Calculated properties

formula	symmetry	case	functional	remark	result
hydroxylated α-cristobalite SiO2(101) (single silanols, 4.9 OH/nm²)	-	band of the umbrella of CH3 bonded to N (2 modes per cell) at the reacting site after the step O-HfCl3* + Me2NNH2 → O-HfCl2(NHNMe2)* + HCl (earlier: HfCl4 binds at O-H and loses Cl as HCl), A_cell = 1.6 nm²	r2SCAN+rVV10	such values missed their lab check in r2SCAN+rVV10; the product may have lower forms	intensity-weighted centroid of the harmonic frequencies 1427 cm-1; vibrational wavenumber in the harmonic approximation with hydrogen exchanged for deuterium 1083 cm-1
amorphous In-Ga-Zn-O (In:Ga:Zn = 2:3:1)	-	Zn atom (neighbours O at 1.89, 1.95, 1.98 and 2.30 Å; nearest metal Ga at 3.00 Å), pristine, quenched model 5	HSE06 ΔSCF on r2SCAN geometries	not checked against measurements; a learned potential made the glass	Zn 2p core-level binding energy shift relative to the Zn average in the defect-free film -0.12 eV
Mo cluster with 2 atoms on θ-TaN(0001), the next N sites being fully occupied by NH	-	-	PBEsol	an idealized termination; the same calculation in r2SCAN+rVV10 missed its lab check; reactions weren't searched for, so a lower one may exist	energy of a surface-bond-breaking form relative to the ground-state intact form -2.88 eV
the aqueous cleavage of the Si-O bond of Si(OH)3-OH by water	-	6 further explicit waters, in pure water, associative path	ωB97M-V/C-PCM//B3LYP-D4	this method missed its lab check	maximum Gibbs energy rise from the reactants or any minimum to a later transition state at 25 °C 87.0 kJ mol⁻¹; decadic logarithm of the Eyring–Polanyi rate per bond in s⁻¹ at 25 °C in neat water -2.5
TiAl3	I4/mmm	D0₂₂, ideal shear in the (010)[100] system, relaxed (other stresses zero)	r2SCAN	-	lowest Christoffel eigenvalue ρv² over all propagation directions at 21% shear strain 20.1 GPa
the reaction BCl* → B* + Cl* on Rh(100)	-	-	harmonic transition-state theory on RPBE//rev-vdW-DF2	the saddle has no imaginary mode on a rigid slab	log10(k1/s⁻¹), forward step, T = 200 °C 7.7; log10(k1/s⁻¹), forward step, T = 300 °C 8.5; log10(k1/s⁻¹), forward step, T = 400 °C 9.1; lg(k_rev/s⁻¹) at 300 °C, site-normalised, unit coverages 5.7
clean NiSi(010) slab (Miller indices referred to the Pnma cell with b shortest)	-	F atom (bonded to Si; one of 2 alike) of intact adsorbed SiF2, coverage 0.89 × 10¹⁴ cm⁻²	r2SCAN ΔSCF on r2SCAN+rVV10 geometries	its lab check passed, but had no case like this; the thin slab distorts; the surface is metastable, as it has a lower form; at best metastable, as a reacted form is lower	F 1s core-level binding energy relative to EF (calibrated against one experimental peak) 685.64 eV
amorphous GaZnO_x (Ga/Zn = 2/1)	-	O atom (neighbours Ga at 1.85 Å (which has 4 O), Ga at 1.87 Å (3 O), Zn at 2.17 Å (6 O); 2.92 Å from the defect) at an O vacancy (charge 0; the missing O was bonded to 2 Ga and 1 Zn; nearest metals Ga at 1.5 Å, Ga at 1.7 Å, Zn at 2.2 Å, Ga at 3.2 Å and Ga at 3.3 Å), spectrum broadened by 1 eV, photon energies calibrated using the experimental ZnO peak	LAK with a full core hole on r2SCAN geometries	not checked against measurements; a learned potential made the glass	O K-edge σ_abs at peak 1 of 2 0.86 Mb; O K-edge XAS peak cross-section (peak 2 of 2) 0.57 Mb
reaction Ir(EtCp)(chd)* + O* → Ir(cyclo[CH2CHCHCHCHCH])(EtCp)* + OH* on Ir(100)	-	chd: 1,3-cyclohexadiene	rev-vdW-DF2	a lower path, on which other bonds change too, may exist	length of the breaking C-H bond in the transition state 1.45 Å; TS H···O distance (bond formation) 1.15 Å; TS imaginary mode frequency with a frozen slab (absolute value) 1177 cm-1; net Bader charge of the adsorbate at the transition state -0.17 e; ΔE_ZPE‡ for the forward reaction -0.18 eV
silicon nitride wet-etch step in which H2O cleaves the Si-N bond of the model cluster SiF3-NHSiH3 in aqueous solution	-	A-type (associative) path, +1 explicit H2O, neat water	ωB97M-V/C-PCM//B3LYP-D4	this method missed its lab check; ωB97M-V's Si-N barriers are far below those from measured etch rates	maximum Gibbs energy rise from the reactants or any minimum to a later transition state at 25 °C 67.4 kJ mol⁻¹; decadic logarithm of the Eyring–Polanyi rate per bond in s⁻¹ at 25 °C in neat water 1.0
unpassivated (0001) face of hexagonal La2O3	-	ordered monolayer of C6H6O (R-OH → RO* + H*, R = phenyl, H* on a surface anion), 3.74 molecules per square nanometre, with 2 in the computational cell	rev-vdW-DF2	not checked against measurements; includes a rearrangement of the surface	reaction energy per molecule relative to the uncoated surface and gas-phase molecules (negative = favorable) -1.79 eV; grafting energy per unit area from the vapour onto the ungrafted surface (negative = favourable) -6.7 eV/nm²
alpha-Ge	-	sulfur-bismuth pair (S_Ge–Bi_Ge), total magnetic moment 1 μB for q = 0 and 0 μB for q = -1	HSE06	it has rearranged away from the named sites; one charge is never the lowest (negative U)	acceptor level (−1/0) above Ev 0.66 eV; acceptor level (−1/0) below Ec 0.13 eV